Computed values

[r2SCAN+rVV10] K2ThCl6 (I4/mmm): density = 2.92 g/cm3, decomposition energy (negative if stable) = -1 meV/atom, E_coh = 4.26 eV atom⁻¹
[PBE] Na6O2Te (Fm-3m): net magnetization = 0.00 μ_B/atom
[r2SCAN] LiMoF6 (Fm-3m): formation energy = -2.85 eV atom⁻¹
[r2SCAN] cubic MnFeBeSi (F-43m, no. 216), no spin: density = 6.30 g/cm3, E_coh = 4.11 eV atom⁻¹, DOS at EF = 1.32 per eV per atom